formula  symmetry  functional  remark  direction-averaged optical dielectric constant  static refractive index n(0) averaged over directions
Al5AsSb4  I-4m2  PBEsol  doubtful  11.86  3.444